Calculated properties

DFT-r2SCAN predicts that CaCeReH6 in F-43m, #216 has a band gap pressure coefficient of -6.9 meV/GPa, a theoretical band gap volume deformation potential of 0.51 eV, a theoretical V(∂E_g^dir/∂V) of 0.46 eV, a volume dependence of the magnetic moment, ∂ln m/∂ln V of 0.19 and a bulk modulus under hydrostatic loading of 73.6 GPa.

r2SCAN+U predicts that NaCoPuCl6 in P-31c has an average Bader charge of Na of 0.90 e, an average Bader charge of Co of 1.29 e, an average Bader charge of Pu of 2.08 e and an average Bader charge of Cl of -0.71 e.

DFT-HSE06 gives Tl2BeSnF6 in P1, #1 a theoretical minimum direct energy gap of 4.15 eV, a theoretical band gap with SOC of 3.88 eV and a theoretical direct gap E_g,dir with spin-orbit coupling included of 3.91 eV.

DFT-r2SCAN predicts that MgZr2Nb in C2/m, #12 has a plasma energy ħω_p of 4.26 eV, a root-mean-square Fermi velocity of 4.22 ×10⁵ m/s, a figure of merit ρ_0λ of 12.2 ×10⁻¹⁶ Ω m², a minimum plasma energy ħω_p of 3.64 eV, a max. plasma freq. of 4.93 eV and an electrical resistivity times electron mean free path (ρ·λ) for transport along the best axis of 9.41 ×10⁻¹⁶ Ω m².

r2SCAN+U gives Sr4CoHfO8 in Cmmm an absolute value of eQV_zz/h at the hafnium nucleus of 870 MHz and a position of the highest-frequency peak in the hafnium NQR spectrum of 186 MHz.

DFT-r2SCAN gives HfNbC2 in R-3m an interband ε_2 averaged over 800–2500 nm of 15.

r2SCAN+U+rVV10 gives Tl2MoCl6 in I4/mmm a number of 6s electrons per thallium atom in filled states of 2.0, a band center ε_6s − E_VBM of occupied Tl states of -3.14 eV, a number of 6p electrons per thallium atom in filled states of 0.7, a number of 4d electrons per molybdenum atom in filled states of 4.4, a number of 3p electrons per chlorine atom in filled states of 5.4 and a band center ε_3p − E_VBM of occupied Cl states of -2.24 eV.

DFT-r2SCAN gives La2Rh4Ga3Al in P-4m2 a real permittivity ε′ at 633 nm of 0.65 and an imaginary part of the dielectric function at 633 nm of 18.

r2SCAN+rVV10 predicts that ordered Cs0.5Rb0.5CaAs in P4mm, #99 has a number of 5p electrons per cesium atom in filled states of 6.0, a band center ε_5p − E_VBM of occupied Cs states of -9.11 eV, a number of 4p electrons per rubidium atom in filled states of 6.0, a band center ε_4p − E_VBM of occupied Rb states of -11.91 eV, a number of 4s electrons per arsenic atom in filled states of 1.8 and a band center ε_4s − E_VBM of occupied As states of -8.69 eV.

r2SCAN+rVV10 gives C10H10Br4I2N2O2U in P-1, #2 a first-neighbor distance r(N–H) of 1.03 Å, a first-neighbor distance r(H–C) of 1.08 Å, a closest C–C contact distance of 1.38 Å, a first-neighbor distance r(U–O) of 1.77 Å, a first-neighbor distance r(C–I) of 2.08 Å and a first-neighbor distance r(H–Br) of 2.30 Å.

DFT-HSE06 gives Ba3PbBr4F4 in P4mm a theoretical minimum direct energy gap of 4.96 eV, a theoretical band gap with SOC of 4.23 eV and a theoretical direct gap E_g,dir with spin-orbit coupling included of 4.38 eV.

DFT-r2SCAN gives MgV2Te2O10 in P-1, #2 a number of 3d electrons per vanadium atom in filled states of 2.9, a band center ε_3d − E_VBM of occupied V states of -3.72 eV, a number of 5s electrons per tellurium atom in filled states of 1.4, a band center ε_5s − E_VBM of occupied Te states of -8.10 eV, a number of 5p electrons per tellurium atom in filled states of 1.8 and a band center ε_5p − E_VBM of occupied Te states of -4.44 eV.

DFT-r2SCAN predicts that ScTaRu2 in P4/mmm, #123 has an elastic shear modulus of 112 GPa, an E of 287 GPa, a Poisson's ratio σ of 0.28, a ρ of 11.2 g/cc, a bulk modulus under hydrostatic loading of 218 GPa and a universal anisotropy index (5G_V/G_R + K_V/K_R − 6) of 0.26.

DFT-r2SCAN gives Zr6MoSb2 in P-62m, #189 a number of 5p electrons per antimony atom in filled states of 3.7 and an E_F-referenced center of mass of the occupied Sb 5p partial DOS of -3.61 eV.

DFT-HSE06 gives Ba5SbP2 in I4/mcm a theoretical minimum direct energy gap of 0.25 eV.

DFT-r2SCAN gives Cu6GaSi in Pmm2, #25 a worst-axis ρ_0λ of 10.6 ×10⁻¹⁶ Ω m².